InGaZnO4 in the amorphous phase, O atom (bonded to 2 In and 1 Ga at 1.80 to 2.10 Å), quenched sample no. 5, free of defects by r2SCAN (remark: such values missed their lab check; a learned potential made the glass) => oxygen-17 quadrupolar coupling C_Q 5.18 MHz, quadrupolar asymmetry parameter ηQ 0.48
amorphous In-Ga-Zn-O (In:Ga:Zn = 2:1:3), O atom (bonded to 2 Ga and 1 Zn; 3.89 Å from the defect) at an O vacancy holding two H (charge +2; as one H on metal and a hydroxyl; the missing O was bonded to 1 In and 3 Zn; nearest metals Zn at 1.7 Å, Zn at 2.2 Å, Zn at 2.2 Å, In at 2.5 Å and Zn at 3.0 Å) by LAK on r2SCAN geometries (remark: such values missed their lab check; a learned potential made the glass) => oxygen-17 quadrupolar coupling C_Q 4.41 MHz
amorphous Ga2O3, O atom (bonded to 3 Ga; 3.57 Å from the defect) at an O vacancy (charge +2; the missing O was bonded to 3 Ga; nearest metals Ga at 2.3 Å, Ga at 2.4 Å, Ga at 2.7 Å, Ga at 3.0 Å and Ga at 3.3 Å) by HSE06 on r2SCAN geometries (remark: such values missed their lab check; a learned potential made the glass) => oxygen-17 quadrupolar coupling C_Q 6.39 MHz
amorphous In-Ga-Zn oxide (In:Ga:Zn = 1:3:6), O atom (neighbours Ga at 1.82 Å (which has 4 O), Ga at 1.83 Å (4 O), Zn at 2.17 Å (5 O); 2.45 Å from the defect) at interstitial H (charge -1; as H on metal; nearest metals Ga at 1.6 Å, Zn at 1.9 Å, Zn at 2.6 Å, Ga at 2.7 Å and Ga at 3.1 Å) by LAK on r2SCAN geometries (remark: such values missed their lab check; a learned potential made the glass; usually not the lowest form at this charge) => oxygen-17 quadrupolar coupling C_Q 5.21 MHz, quadrupolar asymmetry parameter ηQ 0.84
amorphous In-Ga oxide (In:Ga = 3:1), O atom (bonded to 2 In and 1 Ga; to 3 In and 1 Ga without the defect; 2.39 Å from the defect) at an O vacancy (charge 0; the missing O was bonded to 4 In; nearest metals In at 1.9 Å, In at 2.1 Å, In at 2.3 Å, In at 3.0 Å and Ga at 3.2 Å) by LAK on r2SCAN geometries (remark: such values missed their lab check; a learned potential made the glass; it may ionize in a larger cell) => oxygen-17 quadrupolar coupling C_Q 3.90 MHz
amorphous In-Ga-Zn-O (In:Ga:Zn = 2:2:1), O atom (bonded to 2 In, 1 Ga and 1 Zn; to 1 In, 1 Ga and 1 Zn without the defect; 3.30 Å from the defect) at interstitial H (charge -1; as H on metal; nearest metals Zn at 1.6 Å, In at 2.1 Å, Ga at 2.7 Å, In at 2.8 Å and In at 3.3 Å) by r2SCAN (remark: such values missed their lab check; a learned potential made the glass; usually not the lowest form at this charge; includes a lasting rearrangement of the glass) => oxygen-17 quadrupolar coupling C_Q 0.84 MHz, quadrupolar asymmetry parameter ηQ 0.76
amorphous In-Ga-Zn-O (In:Ga:Zn = 2:3:1), O atom (bonded to 3 In; 3.33 Å from the defect) at an O vacancy holding two H (charge 0; as two H on metals; the missing O was bonded to 2 In, 1 Ga and 1 Zn; nearest metals In at 1.8 Å, Ga at 2.1 Å, Zn at 2.4 Å, In at 2.4 Å and In at 3.4 Å) by HSE06 on r2SCAN geometries (remark: such values missed their lab check; a learned potential made the glass) => oxygen-17 quadrupolar coupling C_Q 4.37 MHz
a-InZnO (In:Zn = 1:1), O atom (bonded to 2 In and 2 Zn at 1.95 to 2.28 Å), quenched sample no. 4, free of defects by r2SCAN with semicore states (remark: such values missed their lab check; a learned potential made the glass; the sign means little, as η is near 1) => oxygen-17 quadrupolar coupling C_Q 1.83 MHz
amorphous In-Ga oxide (In:Ga = 1:5), O atom (bonded to 3 Ga at 1.87 to 1.92 Å), defect-free, quenched sample 2 by LAK on r2SCAN geometries (remark: such values missed their lab check; a learned potential made the glass) => oxygen-17 quadrupolar coupling C_Q 6.65 MHz
amorphous In-Ga-Zn-O (In:Ga:Zn = 10:1:1), O atom (bonded to 4 In at 2.11 to 2.31 Å), quenched sample no. 1, free of defects by LAK on r2SCAN geometries (remark: such values missed their lab check; a learned potential made the glass) => oxygen-17 quadrupolar coupling C_Q 1.57 MHz
amorphous In-Ga-Zn-O (In:Ga:Zn = 3:1:1), O atom (bonded to 2 In and 2 Zn at 1.99 to 2.17 Å), quenched sample no. 3, free of defects by LAK on r2SCAN geometries (remark: such values missed their lab check; a learned potential made the glass) => oxygen-17 quadrupolar coupling C_Q 2.82 MHz
a-GaZnO (Ga:Zn = 2:1), O atom (bonded to 1 Ga and 2 Zn; 1.59 Å from the defect) at interstitial H (charge +1; as a hydroxyl; nearest metals Zn at 2.3 Å, Ga at 2.4 Å, Zn at 2.6 Å, Zn at 2.8 Å and Ga at 3.1 Å) by LAK on r2SCAN geometries (remark: such values missed their lab check; a learned potential made the glass) => oxygen-17 quadrupolar coupling C_Q 3.28 MHz
amorphous In-Ga-Zn-O (In:Ga:Zn = 4:2:3), O atom (bonded to 2 In and 1 Ga at 1.84 to 2.13 Å), quenched sample no. 2, free of defects by LAK on r2SCAN geometries (remark: such values missed their lab check; a learned potential made the glass) => oxygen-17 quadrupolar coupling C_Q 4.41 MHz
amorphous Ga-Zn oxide (Ga:Zn = 1:2), O atom (bonded to 3 Zn; to 4 Zn without the defect; 3.53 Å from the defect) at interstitial H (charge +1; as a hydroxyl; nearest metals Zn at 2.5 Å, Zn at 2.5 Å, Zn at 2.5 Å, Zn at 2.9 Å and Ga at 2.9 Å) by LAK on r2SCAN geometries (remark: such values missed their lab check; a learned potential made the glass) => oxygen-17 quadrupolar coupling C_Q 4.71 MHz
a-InGaO (In:Ga = 1:1), O atom (bonded to 1 In and 2 Ga; 3.45 Å from the defect) at an O vacancy (charge +2; the missing O was bonded to 1 In and 2 Ga; nearest metals Ga at 1.8 Å, In at 2.3 Å, Ga at 2.7 Å, Ga at 2.8 Å and In at 3.2 Å) by LAK on r2SCAN geometries (remark: such values missed their lab check; a learned potential made the glass; includes a lasting rearrangement of the glass) => oxygen-17 quadrupolar coupling C_Q 4.97 MHz
amorphous In-Ga-Zn-O (In:Ga:Zn = 3:2:1), O atom (bonded to 2 In and 2 Ga at 1.98 to 2.19 Å), quenched sample no. 1, free of defects by r2SCAN with semicore states (remark: such values missed their lab check; a learned potential made the glass) => oxygen-17 quadrupolar coupling C_Q 3.24 MHz